Simulation summary

## amorphous Si3N4 with NH2 and NH (rearranged, 5.2 HF adsorbed per nm²), lateral cell area of 1.16 nm²
r2SCAN+rVV10 results
remark: a rebuilt layer, which a real surface needn't reach; one patch of a glass that a learned potential made
ΔV_vac relative to the unmodified surface, referenced to the bulk-like potential in the slab interior: 0.23 eV

## bare W(110), reaction Mo(CO)6 → Mo(CO)5* + CO* at a full inhibitor layer of 1,3-dimethylimidazol-2-ylidene (bound by IMe → C5H7N2* + ½ H2; 3.4 per nm²), 1.48 nm² cell
optB88-vdW//r2SCAN+rVV10 results
remark: not checked against measurements; other bonds change too
reaction energy from the separated reactants to the adsorbed products: -2.54 eV

## wurtzite AlN with Zn on 16.7% of the cation sites and Si on 16.7% of the cation sites, (0001) film at -1% biaxial strain, one quasi-random Al32Zn8Si8N48 cell
r2SCAN meta-GGA results
remark: the same calculation in r2SCAN+rVV10 missed its lab check
ε∞ perpendicular to c: 4.43
optical dielectric constant along the c-axis: 4.65

## *SiClCH3 → *CH3 + *SiCl on the Si-terminated (10-12) facet of NbSi2
harmonic transition-state theory on r2SCAN+rVV10//rev-vdW-DF2 results
remark: the same calculation in rev-vdW-DF2 missed its lab check on barriers; the surface itself rearranges
log10(kf/s⁻¹) at 200 °C: 1.6
log10(kf/s⁻¹) at 300 °C: 3.4
log10(kf/s⁻¹) at 400 °C: 4.7
300 °C reverse rate constant per site at unit coverages, log10(k/s⁻¹): -1.0

## one Ag atom on free-standing monolayer 1H-MoS2 with a vacancy of one Mo and all its six S neighbours
RPBE on r2SCAN+rVV10 geometries results
remark: the same calculation in r2SCAN+rVV10 missed its lab check; the empty opening is metastable
depth of the deepest binding site below the free-atom energy (positive if bound): 3.65 eV
energy of the lowest-energy site referenced to the adatom on the pristine sheet: -3.49 eV

## Al2Ca3Ge2 [Immm], structure optimized with r2SCAN, axes chosen so that c > b > a
r2SCAN meta-GGA results
Sharvin conductance per unit area through the (111) plane: 0.250 ×10¹⁵ S/m²

## loss of I⁻ from GaClI2 on gas-phase electron attachment to leave neutral GaClI
PBE0-D3(BJ)//ωB97X-D3(BJ) results
remark: not checked against measurements
0 K thermochemical threshold energy: -0.14 eV

## amorphous In2O3, O atom (bonded to 4 In; 3.14 Å from the defect) at an O vacancy (charge 0; the missing O was bonded to 4 In; nearest metals In at 2.0 Å, In at 2.0 Å, In at 2.4 Å, In at 2.7 Å and In at 4.0 Å)
r2SCAN meta-GGA results
remark: not checked against measurements; a learned potential made the glass; it may ionize in a larger cell; with the core hole its sign may differ
initial-state chemical shift of the O 1s binding energy from its mean in the defect-free film: 0.42 eV
initial-state O 1s core-level binding energy shift relative to the same atom in the defect-free structure: 0.00 eV

## unsupported (-111) nanosheet comprising 6 cationic layers of m-HfO2 (P21/c), unpassivated, 44 Å² cell containing 1 Ba_Hf and 1 oxygen vacancy, dopants in the first cation layer at the surface
LDA on r2SCAN+rVV10 geometries results
remark: not checked against measurements
solution energy (taking up rock-salt BaO and giving off monoclinic HfO2): -1.244 eV per Ba
change in the vacuum level difference across the slab relative to the undoped slab (surface closer to the dopants minus surface farther away): -1.87 eV

## excess Li atom in non-crystalline LaAlO3, charge +1 e, most stable site in each amorphous cell, cell-averaged
r2SCAN meta-GGA results
remark: a learned potential made the glass
net atomic charge of Li from Bader analysis: 0.89 e
total spin moment M_tot: 0 μB

## RhSi (rhodium silicide) [Pnma], (001) surface plane, outer planes as cut: Si/Rh/Rh/Si at depths of 0.0/0.9/1.5/2.5 Å, axes: 5.6 × 3.1 × 6.4 Å
optB88-vdW//rev-vdW-DF2 results
remark: not checked against measurements
WF: 4.9 eV

## AlN (aluminum nitride), lead-for-aluminum substitution (Pb_Al), charge state +1
r2SCAN meta-GGA results
Pb–N distance to the 3 nearest N neighbors: 2.11 Å
spring constant along the Pb–N axis for each of the 3 nearest N atoms: 12.3 eV/Å²
d(Pb–N) for the 4th nearest N atom: 2.14 Å
bond-stretching force constant k between Pb and its 4th closest N atom: 10.7 eV/Å²

## the gas-phase reaction Al(EtCp)(CH3)2 → Al(cyclo[C(CH2)CHCHCHCH])(CH3)2 + CH3
r2SCAN-D4//PBE0-D3(BJ) results
remark: not checked against measurements
reaction enthalpy at 298 K: 274.8 kJ/mol

## ligand substitution [Ni(H2O)6]²⁺ + C3H3N2⁻ ⇄ [Ni(C3H4N2)(OH)(H2O)4]⁺ + H2O in aqueous medium, ligand, in any protonation state: pyrazole
PBE0-D3(BJ)/SMD//B3LYP-D4 with 12 explicit outer waters results
remark: the same calculation in ωB97M-V/SMD missed its lab check; the method's mean absolute error on like measurements is 2.2 log units
log10 of the stability constant at 25 °C: 10.4

## monoclinic gallium oxide, chromium-for-gallium substitution (Cr_Ga), charge 0, spin 3/2, on the Ga site with 6 O at a mean 2.00 Å, about Cs symmetry, nucleus: O with 2 Ga at 1.83 Å and 1 Cr at 1.96 Å, 1.96 Å from the atom with the most spin
r2SCAN on HSE06 geometries results
¹⁷O quadrupolar coupling constant CQ: 6.25 MHz
integrated spin magnetization in the atom's Voronoi volume: 0.036 electrons

## isolated system of one neutral vanadium atom and one neutral barium atom, most stable electronic state found
scalar-relativistic r2SCAN results
relative energy E_rel of the second-lowest vs. the lowest electronic configuration found at 1.8 Å: 0.19 eV
relative energy E_rel of the second-lowest vs. the lowest electronic configuration found at 2 Å: 0.58 eV
relative energy E_rel of the second-lowest vs. the lowest electronic configuration found at 2.2 Å: 0.52 eV
relative energy E_rel of the second-lowest vs. the lowest electronic configuration found at 2.4 Å: 0.31 eV

## the reaction H2* + F* → HF* + H* on Si-terminated C54-TiSi2(111)
rev-vdW-DF2 results
remark: DFT didn't follow the whole path
H–H distance at the transition state (breaking bond): 1.12 Å
H-F bond length in the transition state (forming bond): 1.10 Å
magnitude of the imaginary frequency at the transition state in the rigid-slab approximation: 490 cm^-1
q_Bader(ads) at the TS: -0.65 e
zero-point energy correction to the forward activation energy: 0.02 eV

## ferroelectric orthorhombic zirconia, carbon-for-oxygen substitution (C_O), site 4a, first shell 3 × Zr and 1 × O at 2.23 Å on average, μi = μi(elemental)
r2SCAN with HSE06 band edges results
remark: not checked against measurements
midgap formation energy: 8.41 eV
most stable charge state with the Fermi level at midgap: 3 e

## wz-GaN:Be,Hf with 25% Be and 25% Hf as percentages of all cation sites, no applied stress, one SQS realization with cell contents Ga24Be12Hf12N48
r2SCAN meta-GGA results
remark: not checked against measurements
electromechanical coupling factor kt²: 7.5 %

## the aqueous cleavage of the Si-Si bond of Si(SiH3)(OH)F-SiH3 (a cluster model of silicon) by water, 3 further explicit waters, in pure water, an alternative to the lowest path found, associative path
PBE0-D3(BJ)/SMD//B3LYP-D4 results
remark: this method missed its lab check
ΔG‡(25 °C, largest rise from reactants or any earlier minimum): 81.6 kJ/mol

## Ru (ruthenium) [P6_3/mmc], substitutional Hf on the Ru site at a prismatic ⟨a⟩ edge dislocation, Burgers vector b = 1/3⟨11-20⟩, dislocation line ∥ [0001], glide plane (1-100), defect spacing along the line 8.5 Å
r2SCAN on PBEsol geometries results
remark: this method missed its lab check in other metals
segregation energy to the dislocation, sign chosen so that positive means attraction: 2.16 eV

## gas-phase dissociative electron attachment e⁻ + Hf(EtCp)(NMe2)2 → Hf(EtCp)(NMe2) + NMe2⁻
PBE0-D3(BJ)//ωB97X-D3(BJ) results
remark: not checked against measurements
0 K thermochemical threshold energy: 3.53 eV

## solid Ti(C7H7)(C5H5) (C7H7 has SMILES C1=CC=C[CH-]C=C1), molecular crystal, space group Pnma, 4 formula units per primitive cell, hypothetical packing copied from the Zr analogue
PBE0-D4//rev-vdW-DF2 results
remark: the same calculation in rev-vdW-DF2 missed its lab check on differences between like compounds; melting and decomposition are ignored; this method overstates metal-organics' vapor pressures, on average over tenfold
log₁₀(P_sat/Pa) at 25 °C: 0.2
log₁₀(P_sat/Pa) at 75 °C: 2.3
log₁₀(P_sat/Pa) at 125 °C: 3.9
log₁₀(P_sat/Pa) at 175 °C: 5.0
sublimation temperature at 1 Torr vapor pressure: 343 K

## dried a-SiO2 with strained, exposed Si and 1.4 × 10¹⁴ free OH groups per cm², band of the O-H stretch of OH bonded to Si (one mode per cell) at the reacting site before the step O-H* + SiMe3(NMe2) → O-SiMe3* + HNMe2, lateral cell size 1.5 nm²
GGA-PBEsol results
remark: such values missed their lab check in r2SCAN+rVV10; one small patch, and a learned potential made the glass
harmonic frequency: 3744 cm^-1

## MoF5···H pre-reaction complex for gas-phase abstraction leading to MoF4 + HF, in the S = 1 spin state
PBE0-D3(BJ)//ωB97X-D3(BJ) results
remark: not checked against measurements
ΔH_298 with respect to the isolated reactants: 0.6 kJ/mol

## gaseous Rh(PF3)4, name: tetrakis(trifluorophosphine)rhodium
ωB97M-V without VV10//ωB97X-D3(BJ) results
total dipole moment: 0.18 D

## Si0.5Ge0.5(100) 2×1 with a single F bonded to each dimer atom, etch step F2(g) → F (on a further Ge and a further Ge) + F (on its neighbour Si), with the surface's Ge-Ge parted (the first reaction of F2 near the Ge-Si back bond of (*Si)2GeF2; once the site has reacted with 1 F2), site with one Ge atom initially bonded to two F (1.72, 1.77 Å) and two Si (2.39, 2.40 Å), 1.22 nm² surface cell
HSE06-D3(BJ)//r2SCAN+rVV10 results
remark: not checked against measurements; one random arrangement of the alloy
ΔE_ads before reaction (negative if bound): -0.04 eV
energy change from the separated reactants to the product: -5.03 eV

## amorphous InGaZnO4, O atom (neighbours Ga at 1.86 Å (which has 4 O), Zn at 1.97 Å (3 O), In at 2.06 Å (5 O); 2.23 Å from the defect) at an O vacancy (charge 0; the missing O was bonded to 2 Ga and 1 Zn; nearest metals In at 2.1 Å, Zn at 2.1 Å, Ga at 2.2 Å, Ga at 2.9 Å and In at 3.2 Å)
r2SCAN meta-GGA results
remark: not checked against measurements; a learned potential made the glass; with the core hole its sign may differ
initial-state chemical shift of the O 1s binding energy from its mean in the defect-free film: 0.09 eV
initial-state O 1s core-level binding energy shift relative to the same atom in the defect-free structure: 0.75 eV

## process NbI2(g) + e⁻ → NbI(g) + I⁺(g) + 2e⁻
ωB97M-V//ωB97X-D3(BJ) results
remark: not checked against measurements; includes a large, rough spin-orbit shift
0 K thermochemical threshold energy: 13.70 eV

## NiSi (nickel monosilicide) [Pnma], vacancy-mediated migration of palladium, Si-site species + V_Si pair, cell setting with b < a < c
optB86b-vdW on r2SCAN geometries results
remark: not checked against measurements; may not be converged with the cell's size; the host rearranges differently round the pair and the lone vacancy
solute–vacancy binding energy (positive = attractive): -0.01 eV

## amorphous HfO2 with 6.7 OH per nm², reaction CF3C2H4SH → C3H4F3S* + H* (by S-H scission), 1.19 nm² cell
optB88-vdW//r2SCAN+rVV10 results
remark: not checked against measurements; one patch of a glass that a learned potential made; the product is barely a minimum
reaction energy from the separated reactants to the adsorbed products: -0.97 eV

## gas-phase ion-pair dissociation e⁻ + GeF2Br2 → GeFBr2⁺ + F⁻ + e⁻
ωB97M-V//ωB97X-D3(BJ) results
remark: not checked against measurements
0 K thermochemical threshold energy: 10.25 eV